{"compound": "low-density a-InGaZnO4 model with ρ = 5.53 g·cm⁻³", "system": "O atom (neighbours Ga at 1.83 Å (which has 4 O), Ga at 1.92 Å (4 O), In at 2.06 Å (5 O); 1.38 Å from the defect) at an O vacancy (charge +2; the missing O was bonded to 1 In, 2 Ga and 1 Zn; nearest metals Ga at 2.1 Å, Ga at 2.2 Å, In at 2.5 Å, Zn at 2.8 Å and Ga at 3.7 Å)", "method": "LAK on r2SCAN geometries", "remark": "such values missed their lab check; a learned potential made the glass", "quadrupole coupling C_Q of ¹⁷O [MHz]": 4.22, "field-gradient asymmetry η": 0.21}